DFT results

Compound  Symmetry  Functional  Result
InTiF<sub>4</sub>  Pnna  r2SCAN+U  total magnetic moment per atom 0.0 Bohr magnetons per atom
AlB<sub>3</sub>C<sub>3</sub>  R-3c  HSE06 hybrid DFT  calculated min. direct gap 1.83 eV